First-principles data

| compound | symmetry | case | theory | remark | surface energy σ [J/m^2] |
|---|---|---|---|---|---|
| Pd4AuCu | P4/mmm | (1 0 1) surface, 10.7 Å thick film | hybrid DFT (HSE06) | doubtful: it includes the strain energy of another functional's geometry | 1.4 |
| Pt4NiAu | P4/mmm | (1 0 1) surface, 10.7 Å thick film | EAM (force field) | - | 2.3 |
| Ti3GaC | P4/mbm | (100) surface, 11.6 Å film | HISS | doubtful: it includes the strain energy of another functional's geometry | 2.5 |
| Sc2As | P4/nmm | (0 0 1) surface, 7.4 Å thick film | MACE-MPA-0 (machine-learned potential) | - | 1.1 |
| BaCa3Pd | P63/mmc | (10-10) surface, 7.0 Å film | DFT (r2SCAN) | - | 0.4 |
| β-USi2 | P6/mmm | (11-20) surface, 6.0 Å thick film | SevenNet-0 (machine-learned potential) | - | 1.2 |
| Ga5PAs3Sb | R3m | (11-20) surface, 4.0 Å film | hybrid DFT (HSE06) | doubtful: it includes the strain energy of another functional's geometry | 0.5 |
| Mg4PtPdGe2 | P-6m2 | (11-20) surface, 6.6 Å thick film | hybrid DFT (HSE06) | doubtful: it includes the strain energy of another functional's geometry | 1.0 |
| Ti3Zn2Ga | P4/mmm | (1 1 0) surface, 7.9 Å thick film | DFT (r2SCAN) | - | 1.8 |
| Ta2V2C3 | C2/m | (0 0 1) surface, 10.0 Å thick film | DFT (PBEsol) | - | 2.6 |
| η-TiNi3 | P63/mmc | (0001) surface, 6.2 Å thick film | DFT (PBEsol) | - | 2.5 |
| In3Al2Sb5 | R3m | (11-20) surface, 9.0 Å film | TPSS | doubtful: it includes the strain energy of another functional's geometry | 0.4 |
| CuZn3Ga | Cmcm | (1 0 0) surface, 4.3 Å thick film | DFT (LDA) | - | 1.0 |
| Y5P4Sb | R-3m | (11-20) surface, 4.0 Å film | rev-vdW-DF2 | doubtful: it includes the strain energy of another functional's geometry | 1.3 |
| orthorhombic ZnGeN2 | Pna21 | (0 1 0) surface, 16.0 Å thick film | LAK | doubtful: it includes the strain energy of another functional's geometry | 1.9 |
| Rh4Ni | I4/mmm | (0 0 1) surface, 18.2 Å thick film | HSE12s | doubtful: it includes the strain energy of another functional's geometry | 2.8 |
| Sr2Pt3Zn6 | P-62m | (10-10) surface, 20.0 Å film | hybrid DFT (HSE06) | doubtful: it includes the strain energy of another functional's geometry | 0.9 |
| PdNiP | P4/nmm | (1 0 0) surface, 7.1 Å thick film | MACE-MPA-0 (machine-learned potential) | - | 1.0 |
| inverse Heusler Fe2CoSi | - | (1 1 0) surface, 3.9 Å thick film | MACE-MPA-0 (machine-learned potential) | - | 2.1 |
| RhSbO4 | P21/c | (0 1 0) surface, 4.6 Å thick film | DFT (PBEsol) | - | 1.1 |
| Rh2Co5Ni | R3m | (11-20) surface, 6.4 Å thick film | SevenNet-0 (machine-learned potential) | - | 2.3 |
| HfCuGe2 | P4/nmm | (1 0 1) surface, 6.9 Å thick film | PET-OMat-S (machine-learned potential) | - | 1.4 |
| SrPd4Bi2 | P42/mnm | (0 0 1) surface, 10.9 Å thick film | DFT (r2SCAN) | - | 1.0 |
| CdHg2S3 | I-4m2 | (100) surface, 8.3 Å film | hybrid DFT (HSE06) | - | 0.3 |